First-principles data

Calculations on Tl2WOCl5 (I4mm, No. 107) with r²SCAN+U+rVV10 yield a calculated energy band gap of 2.73 eV.
With r²SCAN+rVV10, we obtain for Cs4AuHCl2 (P2/m, No. 10) a calculated energy band gap of 2.67 eV.